{"compound": "tetragonal KZn2AlS4", "space_group": "I-42m", "method": "PET-MAD-S 1.6+D3(BJ) (machine-learned potential)", "remark": "without LO-TO splitting", "highest zone-center phonon frequency [cm-1]": 463}
{"compound": "orthorhombic HfTaNi4Si4", "space_group": "Cmmm", "method": "PET-OMAD-S (machine-learned potential)", "remark": "without LO-TO splitting", "highest zone-center phonon frequency [cm-1]": 545}